MS2 run on beta-cristobalite SiO₂ [I4̄2d], +0.8% (001) biaxial strain finished: energy relative to the unstrained cell = 0.050 meV/atom, mean in-plane stress, positive in tension = 0.337 GPa
SevenNet-0+D3(BJ) (machine-learned potential) run on Mg₂AgGaSe₄ [I4̄2m], +3.38% shear, axes [100] and [001] finished: energy relative to the unstrained cell = 1.823 meV/atom, shear stress = 0.682 GPa
r2SCAN+D3(BJ) run on Zr₂SnS₂Se₄ [P3m1], -1.2% uniaxial deformation along [112̄0] finished: energy relative to the unstrained cell = 1.309 meV/atom, uniaxial stress, positive in tension = -1.434 GPa
DFT (r2SCAN) run on Zn₃TeS₂ [I2₁2₁2₁], (001) plane strained biaxially by +3%, remaining dimensions unchanged (remark: doubtful: two programs disagree under PBEsol) finished: energy relative to the unstrained cell = 16.90 meV/atom
vdW-DF2 run on Al3NPAs [P3m1], -1% uniaxial strain along [1-100] finished: energy relative to the unstrained cell = 0.314 meV/atom, uniaxial stress, positive in tension = -0.787 GPa
PET-OMat-S (machine-learned potential) run on RbCdCl3 [P63/mmc], +1.5% biaxial strain in the (10-10) plane, other dimensions held finished: energy relative to the unstrained cell = 1.396 meV/atom, mean in-plane stress, positive in tension = 0.461 GPa
PET-OMAD-S (machine-learned potential) run on wurtzite BeO [P63mc], +1.8% shear strain between [0001] and [1-100] finished: energy relative to the unstrained cell = 0.872 meV/atom, shear stress = 2.249 GPa
DFT (PBEsol) run on Mg₅SeTe₄ [I4̄m2], (001) plane strained biaxially by -3%, remaining dimensions unchanged finished: energy relative to the unstrained cell = 15.95 meV/atom, mean in-plane stress, positive in tension = -2.819 GPa
CHGNet 0.3.0+D3(BJ) (machine-learned potential) run on NaLiSrSiO₄ [I4̄], -3% (001) biaxial strain finished: energy relative to the unstrained cell = 8.034 meV/atom, mean in-plane stress, positive in tension = -3.506 GPa
MACE-MPA-0 (machine-learned potential) run on Pb4SnTe5 [R-3m], -1% biaxial strain in the (0001) plane finished: energy relative to the unstrained cell = 1.150 meV/atom, mean in-plane stress, positive in tension = -0.531 GPa
PET-MAD-S 1.6 (machine-learned potential) run on Ti₃AlC [Pm3̄m], +1.2% (001) biaxial strain finished: energy relative to the unstrained cell = 3.577 meV/atom, mean in-plane stress, positive in tension = 3.286 GPa
DFT-LDA run on VCoSi [F4̄3m], +1.6% (001) biaxial strain finished: energy relative to the unstrained cell = 7.672 meV/atom, mean in-plane stress, positive in tension = 6.075 GPa
r2SCAN+D3(BJ) run on rhombohedral BaBiO₃, +1.6% uniaxial deformation along [0001] finished: energy relative to the unstrained cell = 1.683 meV/atom, uniaxial stress, positive in tension = 2.034 GPa
DFT (r2SCAN) run on SrH₂PbO₂BrCl [Cm], +2% uniaxial deformation along [100] finished: energy relative to the unstrained cell = 0.792 meV/atom, uniaxial stress, positive in tension = 0.671 GPa
MACE-MPA-0 (machine-learned potential) run on InB₃Sb₂As₂ [Amm2], -3% (001) biaxial strain finished: energy relative to the unstrained cell = 9.790 meV/atom, mean in-plane stress, positive in tension = -2.750 GPa
SevenNet-0+D3(BJ) (machine-learned potential) run on InGa₄P₃As₂ [R3m], +1% uniaxial deformation along [112̄0] finished: energy relative to the unstrained cell = 0.488 meV/atom, uniaxial stress, positive in tension = 0.713 GPa
rVV10 run on Ge2S3Se [Pm], -1% biaxial strain in the (100) plane finished: energy relative to the unstrained cell = 2.085 meV/atom, mean in-plane stress, positive in tension = -1.609 GPa
DFT (r2SCAN) run on BaWF6 [Fm-3m], +1% uniaxial strain along [001] finished: energy relative to the unstrained cell = 0.827 meV/atom, uniaxial stress, positive in tension = 1.014 GPa
r2SCAN+D3(BJ)-ATM run on ZrSn₂S₃Se₃ [P3m1], +1.5% strain along the [112̄0] axis, no transverse cell relaxation finished: energy relative to the unstrained cell = 2.070 meV/atom, uniaxial stress, positive in tension = 1.759 GPa
WC run on fcc Au, -1.5% uniaxial deformation along [001] (remark: doubtful: the k-mesh, or the interpolation on it, may be too coarse) finished: energy relative to the unstrained cell = -0.128 meV/atom, uniaxial stress, positive in tension = -0.248 GPa
mBEEF run on Rb2H2Te [C2/c], +1.6% biaxial strain in the (100) plane finished: energy relative to the unstrained cell = 0.677 meV/atom, mean in-plane stress, positive in tension = 0.215 GPa
r2SCAN+rVV10 run on V₂S₅ [P2₁/m], -0.5% (001) biaxial strain finished: energy relative to the unstrained cell = 0.377 meV/atom, mean in-plane stress, positive in tension = -0.607 GPa
MS1 run on ilmenite MgTiO₃, -4.5% strain along the [0001] axis, no transverse cell relaxation finished: energy relative to the unstrained cell = 19.98 meV/atom, uniaxial stress, positive in tension = -13.66 GPa
DFT (PBEsol) run on Cu₄Sn [I4/m], +1.6% (001) biaxial strain (remark: doubtful) finished: energy relative to the unstrained cell = 1.743 meV/atom
SCC-DFTB (tight binding) run on Si-III, +1.5% (110) biaxial strain finished: energy relative to the unstrained cell = 4.862 meV/atom, mean in-plane stress, positive in tension = 2.795 GPa
DFT (r2SCAN) run on AlBNP [Pmm2], -3% (010) biaxial strain (remark: doubtful) finished: energy relative to the unstrained cell = 14.62 meV/atom
DFT (PBEsol) run on MgV₂O₆ [C2/m], -0.8% (010) biaxial strain finished: energy relative to the unstrained cell = 0.550 meV/atom, mean in-plane stress, positive in tension = -0.804 GPa
MACE-MPA-0 (machine-learned potential) run on CsAlS₂ [C2/c], +0.8% uniaxial deformation along [010] finished: energy relative to the unstrained cell = 0.095 meV/atom, uniaxial stress, positive in tension = 0.118 GPa
r2SCAN+rVV10 run on Al₄As₃Sb [Pmm2], (001) plane strained biaxially by +1%, remaining dimensions unchanged finished: energy relative to the unstrained cell = 2.321 meV/atom, mean in-plane stress, positive in tension = 1.551 GPa
DFT (PBEsol) run on InGa2P3 [Cmc21], -2.4% biaxial strain in the (100) plane finished: energy relative to the unstrained cell = 12.96 meV/atom, mean in-plane stress, positive in tension = -4.005 GPa
DFT-LDA run on chalcopyrite AgInS₂ [I4̄2d], -3% (001) biaxial strain finished: energy relative to the unstrained cell = 7.044 meV/atom, mean in-plane stress, positive in tension = -1.631 GPa
rev-vdW-DF2 run on MgCdO2 [R-3m], +1% biaxial strain in the (0001) plane finished: energy relative to the unstrained cell = 1.725 meV/atom, mean in-plane stress, positive in tension = 2.587 GPa